Calculated properties

| Compound | Space group | Functional | Excess enthalpy over a mechanical mixture of C2/m TaAs2 and C2/m TaP2 [meV/atom] |
|---|---|---|---|
| ordered TaAs0.5P1.5 | #1 | DFT-LDA | 10.16 |